{"compound": "O3 S1", "space_group": "P21/c, No. 14", "system": "ε_biax = +2% in the (010) plane", "method": "HSE06+D3(BJ)", "calculated E_gap [eV]": 7.79}
{"compound": "Ba1 In1 Mg1 Sr1", "space_group": "F-43m, No. 216", "method": "BEEF-vdW", "calculated E_gap [eV]": 0.00}
{"compound": "HfSi2GeO8", "space_group": "Cmm2", "system": "at 4.5 GPa", "method": "DFT-HSE06", "calculated E_gap [eV]": 4.76}
{"compound": "Ba3 Ca1", "space_group": "Fm-3m, No. 225", "method": "DFT-PBEsol", "calculated E_gap [eV]": 0.00}
{"compound": "O4 Pt1 Ru1", "space_group": "Cmmm, No. 65", "method": "DFT-HSE06", "calculated E_gap [eV]": 0.00}
{"compound": "Al1 N4 Sc3", "space_group": "C2/m, No. 12", "method": "DFT-HSE06", "calculated E_gap [eV]": 1.36}
{"compound": "Bi1 In2 Sb1 Se4", "space_group": "P2/m, No. 10", "method": "DFT-r2SCAN", "calculated E_gap [eV]": 0.00}
{"compound": "Au1 F6 Fe1", "space_group": "R-3, No. 148", "system": "ε_biax = +0.8% in the (10-10) plane", "method": "DFT-HSE06", "calculated E_gap [eV]": 2.56}